Computed values

bare (100)-oriented silicon surface with asymmetric dimers in a primitive (2×2) pattern, Si atom (in ClH2Si; bonded to 2 H and Cl, and to Si of the surface) of reacted SiH2Cl2 (split into ClH2Si (on Si) and Cl (on Si)), θ = 0.85 nm⁻²
functional: r²SCAN ΔSCF on r²SCAN+rVV10 geometries
remark: not checked against measurements; other products may be lower
binding-energy shift ΔE_B of the Si 2p3/2 level from that of Si bound to 2 H and 2 Cl in gaseous SiH₂Cl₂: -2.82 eV
silicon 2p3/2 binding-energy shift due to initial-state effects, relative to Si bonded to 2 H and 2 Cl in an isolated SiH₂Cl₂ molecule: -0.57 eV
core-hole screening contribution to the Si 2p3/2 BE shift (referenced to Si with 2 H and 2 Cl bonded neighbors in SiH₂Cl₂ vapor): -2.25 eV

a-InGaZnO (In:Ga:Zn = 2:1:2), O atom (bonded to 3 In and 1 Zn; 3.39 Å from the defect) at an O vacancy (charge +2; the missing O was bonded to 2 In, 1 Ga and 1 Zn; nearest metals Ga at 2.1 Å, Zn at 2.4 Å, In at 2.4 Å, In at 2.6 Å and Ga at 3.2 Å)
functional: DFT (r2SCAN)
remark: not checked against measurements; a learned potential made the glass; without the cell's charged background, about 0.2 eV higher per unit of positive charge; with the core hole its sign may differ
ΔE_B(O 1s, initial state) with respect to the pristine-film O average: 0.35 eV
defect-induced initial-state shift in the O 1s binding energy of the same atom: -0.01 eV

the aqueous cleavage of the Si-O bond of Si(CH(CH3)2)(OH)2-OSiH3 (a cluster model of a low-k film or a silane's monolayer) by HF with H3O⁺, 3 further explicit waters, etchant at 1 mol/L, its parts already together, associative path
functional: ωB97M-V/SMD//B3LYP-D4
remark: this method missed its lab check
E_el(INT3, adduct) − E_el(separated reactants): -38.4 kJ mol⁻¹
E_elec rel. to isolated reactants (TS4, Si-O breaking): -35.5 kJ mol⁻¹
relative electronic energy of the product complex (separated reactants set to zero): -59.9 kJ mol⁻¹

β-N₄Si₃, Si-site Au, most stable geometry for each charge state
functional: DD-r²SCAN
remark: the spin is unsure; not checked against measurements
charge-state transition level (−1/−2) referenced to the VBM: 2.85 eV
pressure derivative of the (-1/-2) level position above the valence-band maximum: 27 meV/GPa
d(E_C − E_T)/dp, -1/-2 level: -13 meV/GPa

gaseous Fe(PF3)3⁺, quartet, cation of: tris(trifluorophosphine)iron
functional: ωB97X-D3(BJ)
Fe Hirshfeld charge: 0.16 e
Hirshfeld charge on each trifluorophosphine ligand: 0.28 e
Hirshfeld spin population on the Fe atom: 2.85
Hirshfeld spin population on each trifluorophosphine ligand: 0.05

W (No. 229), exchange of a solute Fe atom with a neighboring W vacancy, hop length 2.74 Å, hop vector (0.5, 0.5, 0.5) in units of the lattice vectors a, b, c
functional: DFT (r2SCAN)
remark: not checked against measurements
migration barrier: 1.04 eV

reaction RhCl(PF₃)₂* + Zn* → Rh(PF₃)₂* + ZnCl* on the Rh(111) surface
functional: RPBE//rev-vdW-DF2
remark: the saddle is only one stage's, and another may be higher; DFT didn't follow the whole path; the top lies below the separated reactants or products
E_a relative to separately adsorbed reactants: -0.06 eV

a 3-layer stack of H-MoTe2 in AbA CaC AbA stacking, sites lettered from the bottom, anions in capitals, in an applied vertical field D/ε0, positive upward, atoms held fixed, steps are vacuum above minus below, without the applied field's own drop
functional: r²SCAN+rVV10
remark: not checked against measurements
potential jump in a 2 V/nm applied perpendicular field: 3776.7 mV

clean Mo(110) surface, MoOF4 adsorbed on a full inhibitor layer of butanethiol (bound by BuSH → C4H9S* + ½ H2; 5.9 per nm²), less one molecule per cell,, supercell area of 1.54 nm²
functional: transition-state theory on r²SCAN+rVV10
remark: not checked against measurements; it binds more strongly between the inhibitors; the adsorbed precursor is ionized, so this holds only at about one per cell; with estimated vibrations
Arrhenius E_a for molecular desorption at 400 °C: 1.54 eV
log10 of the desorption prefactor of the molecularly adsorbed species in s⁻¹ at 400 °C: 15.9
log10 of the first-order rate constant for molecular desorption in s⁻¹ at 250 °C: 1.1
log10 of the first-order rate constant for molecular desorption in s⁻¹ at 400 °C: 4.4
log10 of the first-order rate constant for molecular desorption in s⁻¹ at 550 °C: 6.5

gaseous P(OH)2, name: dihydroxophosphorus
functional: ωB97X-D3(BJ)
P Hirshfeld charge: 0.17 e
minimum q_Hirshfeld among the OH ligands: -0.09 e
maximum OH ligand charge (Hirshfeld): -0.08 e
Hirshfeld spin population on the P atom: 0.78
ρ_spin per OH ligand (Hirshfeld): 0.11

isolated neutral Ru–Ag atom pair, zero of energy at infinitely separated atoms, lowest electronic state obtained
functional: scalar-relativistic ωB97M-V
remark: not checked against measurements
pair potential V(r) at r = 2.4 Å: -1.415 eV

low-cristobalite SiO₂(101) with 4.9 single silanol groups per square nanometre, reaction O-Zr(NMe2)3* + NH3 → O-Zr(NH2)(NMe2)2* + HNMe2 (co-reactant's ligand exchange; following O-H* + Zr(NMe2)4 → O-Zr(NMe2)3* + HNMe2; the grafted Zr is bonded to one O and one OH of the surface), surface supercell of 1.63 nm²
functional: transition-state theory on HSE06-D3(BJ)//r²SCAN+rVV10
remark: r2SCAN+rVV10 missed its lab check on barriers; a barrierless path may exist; a lower path may exist
log10 of the rate in s⁻¹ per unoccupied site for gas-phase reactant at 1 Torr crossing the barrier at 100 °C: -5.2
log10 of the rate in s⁻¹ per unoccupied site for gas-phase reactant at 1 Torr crossing the barrier at 200 °C: -3.8
log10 of the rate in s⁻¹ per unoccupied site for gas-phase reactant at 1 Torr crossing the barrier at 300 °C: -2.9
log10 of the rate in s⁻¹ per unoccupied site for gas-phase reactant at 1 Torr crossing the barrier at 400 °C: -2.2
log10 k_ads→TS (k in s⁻¹) at 100 °C: -1.9
log10 k_ads→TS (k in s⁻¹) at 200 °C: 1.0

Σ21 (541)[-111] symmetric tilt grain boundary in CsCl-type IrAl
functional: DFT-PBEsol
remark: not checked against measurements
work of separation (W_sep): 3.28 J/m2

the gas-phase reaction Al(iPr-amd)Cl2 → Al(iPr-amd)Cl + Cl, iPr-amd: N,N'-diisopropylacetamidinate
functional: optB88-vdW//PBE0-D3(BJ)
remark: not checked against measurements
ΔH_rxn at 298 K: 500.0 kJ mol⁻¹

dissociation of adsorbed MoOCl into MoO* and Cl* on Si-terminated t-MoSi₂(112) (tetragonal)
functional: harmonic transition-state theory on RPBE//rev-vdW-DF2
log10 of the forward rate coefficient in s⁻¹ at 200 °C: 4.8
log10 of the forward rate coefficient in s⁻¹ at 300 °C: 6.1
log10 of the forward rate coefficient in s⁻¹ at 400 °C: 7.1
log10 of the backward rate constant in site⁻¹ s⁻¹ at 300 °C and unit coverages: 6.4

Sb adatom on a free-standing 1H-MoTe₂ monolayer with a V_Te2 column vacancy (top and bottom Te of the same column missing)
functional: r²SCAN+rVV10
remark: not checked against measurements; leaving the opening costs more
through-sheet diffusion barrier from where the atom lands: 0.24 eV

reaction Ru(EtCp)2* → Ru(cyclo[C(CH2CH3)CCHCHCH])(EtCp)* + H* on Ru(10-15)
functional: harmonic transition-state theory on rev-vdW-DF2
remark: this method missed its lab check on barriers; the barrier may be too low, as DFT didn't follow the whole path
log10 of the forward rate coefficient in s⁻¹ at 200 °C: 6.9
log10 of the forward rate coefficient in s⁻¹ at 300 °C: 7.9
log10 of the forward rate coefficient in s⁻¹ at 400 °C: 8.6
log10 of the backward rate constant in site⁻¹ s⁻¹ at 300 °C and unit coverages: -12.4
log10 of the reactive sticking coefficient at 300 °C: 0.0

SiHCl₃ on Si-terminated Mo₃Si(110)
functional: rev-vdW-DF2
shortest H–Mo bond length between adsorbate and surface: 2.08 angstrom
length of the Cl–Si bond in the adsorbed state: 2.04 angstrom
length of the Si–H bond in the adsorbed state: 1.50 angstrom

tungsten in place of indium plus added hydrogen close to where amorphous Al₂O₃ meets the (001) surface of bixbyite-phase In₂O₃, depth into In₂O₃ (bixbyite) from interface 1: 6.6 Å
functional: hybrid DFT (HSE06)
remark: one site in one model; the passivant doesn't stay bonded at the defect; an unsure charge correction; not checked against measurements
H binding energy E_b (vs. free atom, E_F at the bixbyite In₂O₃ VBM, positive = bound): 4.78 eV
binding energy with respect to free atomic hydrogen for a mid-gap Fermi level in bixbyite-type In₂O₃ (positive means favourable): 3.48 eV

intact In–O bond close to the interface between amorphous SiO₂ and the amorphous InGaZnO₄ beneath it (model 2), 0.4 Å into the amorphous SiO2 from interface 1, total charge 0, reaction: In-O + H2O → In-OH + H-O
functional: RPBE
remark: one path at one site in one model; the bonds that change differ from those named; an end point may not be fully relaxed; the path dips below its end; not checked against measurements
final-state energy on the reaction path, measured from the unreacted neutral site and isolated H₂O: 2.33 eV

wurtzite GaN with Ca on 4.17% of the cation sites and Si on 4.17% of the cation sites, stress-free, one quasi-random Ga44Ca2Si2N48 cell, uniform polarization reversal through the layered hexagonal structure
functional: DFT (LDA)
remark: not checked against measurements
polarization reversal barrier: 459.4 meV per formula unit
energy of the switched state relative to the initial state, with the dopant sites unchanged: 1.9 meV per formula unit
P_s along c (ΔP/2): 135.5 μC/cm2

amorphous form of InGaZnO₄, Ga atom (bonded to 4 O; 3.07 Å from the defect) at an O vacancy holding one H (charge +1; as H on metal; the missing O was bonded to 1 In, 1 Ga and 1 Zn; nearest metals Zn at 2.0 Å, Ga at 2.0 Å, In at 2.5 Å, Ga at 2.7 Å and Ga at 3.1 Å)
functional: DFT (r2SCAN)
remark: such values missed their lab check; a learned potential made the glass
⁷¹Ga quadrupolar coupling constant C_Q: 18.6 MHz
asymmetry η_Q of the quadrupole coupling tensor: 0.36

amorphous In-Ga-Zn oxide (In:Ga:Zn = 4:2:3), O atom (bonded to 3 In and 1 Zn; 3.31 Å from the defect) at an O vacancy (charge 0; the missing O was bonded to 4 In; nearest metals In at 2.2 Å, In at 2.2 Å, In at 2.4 Å, In at 2.4 Å and In at 3.1 Å)
functional: HSE06 on r²SCAN geometries
remark: such values missed their lab check; a learned potential made the glass
¹⁷O quadrupole coupling constant (C_Q): 2.47 MHz

gas-phase dissociative electron attachment e⁻ + Ta(OMe) → Ta + OCH3⁻
functional: CCSD(T)//ωB97X-D3(BJ)
remark: not checked against measurements; includes a large, rough spin-orbit shift; spin-contaminated; an atom's spin-orbit lowering may be too small
thermochemical reaction threshold ΔE(0 K): 2.90 eV